Simulation summary

With HSE06 on r2SCAN geometries, we obtain for NaCl (space group Fm-3m) (fully relaxed (111)[11-2] shear deformation) (remark: past the first instability in r2SCAN; on a coarse k-mesh that may miss the band edges) an energy gap Eg at the strain of maximum r2SCAN stress of 5.37 eV.